Computed values

Q: What does HISS give for $\mathrm{Br_{S}}$ in a sheet of tantalum disulfide (TaS$_2$) (on 1 of 24 sublattice sites)?
A: The work function Φ is 5.4 eV.

Task: estimate the HSE06 result for cubic MoCr(311) surface in Fd$\bar{3}$m, #227 (7.2 Å thick).
Answer: work function Φ 3.9 eV

Q: What does HSE06+D3(BJ) give for a sheet of MoReS3Se in P2/m (4 layers)?
A: The work function Φ is 4.4 eV.

Q: What does HSE06 give for the (10-10) surface of Rh2NiIn3 in P-3m1 (11.6 Å film)?
A: The work function Φ is 4.2 eV.

Q: What does HSE06 give for hexagonal Hf$_6$GaSb$_2$(10$\bar{1}$0) surface in P$\bar{6}$2m, #189 (6.5 Å thick)?
A: The work function Φ is 4.0 eV.

Task: estimate the r2SCAN result for tetragonal In$_4$SbSe$_3$(100) surface in I4/mmm, #139 (8.8 Å thick).
Answer: work function Φ 4.3 eV

Task: estimate the optB88-vdW result for the (001) surface of Au3Ag2Zn2 in C2/m (6.3 Å film).
Answer: work function Φ 4.8 eV

Q: What does r2SCAN give for a sheet of NbW2S3Te3 in Cm (3 layers) (remark: doubtful)?
A: The work function Φ is 5.0 eV.

Task: estimate the HSE06 result for triclinic Ti$_5$Mo(110) surface in P$\bar{1}$, #2 (10.5 Å thick).
Answer: work function Φ 3.9 eV

Q: What does HSE06 give for rhombohedral IrRh$_2$CoAl$_4$(11$\bar{2}$0) surface in R$\bar{3}$m, #166 (6.2 Å thick)?
A: The work function Φ is 4.9 eV.

Measurements on Zr (P63/mmc) find a work function of 4.09 eV.
Q: What does HISS give for fcc zirconium(110) surface (11.0 Å thick)?
A: The work function Φ is 3.1 eV.

Q: What does WC give for tetragonal TiRhCu$_2$(100) surface in I4/mmm, #139 (3.6 Å thick)?
A: The work function Φ is 4.0 eV.

Q: What does r2SCAN give for orthorhombic VPd(110) surface in Pnma, #62 (3.9 Å thick) (remark: doubtful: the cells may be in different spin or electronic states, so their differences needn't come from the stated change)?
A: The work function Φ is 4.3 eV.

Q: What does mBEEF give for rhombohedral Mg$_3$TiRh$_4$(10$\bar{1}$0) surface in R$\bar{3}$m, #166 (6.3 Å thick)?
A: The work function Φ is 4.1 eV.

Q: What does PBEsol give for CrB-type titanium monoboride(100) surface (8.1 Å thick)?
A: The work function Φ is 3.9 eV.

Q: What does mBEEF give for trigonal Li$_2$UN$_2$(11$\bar{2}$0) surface in P$\bar{3}$m1, #164 (6.9 Å thick)?
A: The work function Φ is 2.6 eV.

Q: What does PBEsol give for tetragonal Zr$_2$FeIn(110) surface in P4/mmm, #123 (6.7 Å thick)?
A: The work function Φ is 4.0 eV.

Q: What does LDA give for trigonal Y$_3$AsS$_2$(11$\bar{2}$0) surface in P$\bar{3}$m1, #164 (9.8 Å thick)?
A: The work function Φ is 3.2 eV.

Task: estimate the HSE06 result for a (0001) film of Mg$_6$Ir$_2$Rh (ca. 8 Å thick, in the ordered crystal's own setting, outermost Mg sites occupied by In) (remark: doubtful).
Answer: work function Φ 3.5 eV

Task: estimate the HSE12 result for tetragonal HfZrAg(100) surface in P4/nmm, #129 (6.2 Å thick).
Answer: work function Φ 3.4 eV

Task: estimate the r2SCAN+SOC result for the (10-10) surface of La3ZnAl3Si2 in P-62m (18.7 Å film).
Answer: work function Φ 2.4 eV

Q: What does LDA give for the (11-20) surface of ScAuGa in P63/mmc (8.8 Å film)?
A: The work function Φ is 4.4 eV.

Q: What does HSE03 give for a (0001) film of Cr$_3$N$_2$ (~7 Å thick, outermost N replaced by O)?
A: The work function Φ is 5.1 eV.

Q: What does HSE06 give for tetragonal Ti$_4$TaRu$_5$(110) surface in P4/mmm, #123 (8.7 Å thick)?
A: The work function Φ is 4.7 eV.

Task: estimate the vdW-DF-cx result for tetragonal Ba$_3$Cu$_2$O$_6$(101) surface in I4/mmm, #139 (7.7 Å thick).
Answer: work function Φ 4.3 eV

Task: estimate the r2SCAN result for trigonal Pt$_2$Ga$_2$Al(11$\bar{2}$0) surface in P$\bar{3}$m1, #164 (12.7 Å thick).
Answer: work function Φ 4.8 eV

Q: What does HISS give for the (100) surface of Y4CuIn in P21/m (10.4 Å film)?
A: The work function Φ is 3.2 eV.

Q: What does r2SCAN give for the (010) surface of HfNb2MoC4 in C2/m (4.7 Å film)?
A: The work function Φ is 3.9 eV.

Q: What does r2SCAN+rVV10 give for the (10-10) surface of RuIr in P-3m1 (4.7 Å film)?
A: The work function Φ is 5.3 eV.

Q: What does PBEsol give for the (001) surface of W2Cr in I4/mmm (13.7 Å film)?
A: The work function Φ is 4.3 eV.

Q: What does WC give for tetragonal CoPt$_3$(100) surface in I4/mmm, #139 (7.6 Å thick)?
A: The work function Φ is 5.2 eV.

Q: What does PBEsol give for the (100) surface plane of barium nickel oxide (BaNiO2) in Cmcm (8.4 Å thick)?
A: The work function Φ is 3.6 eV.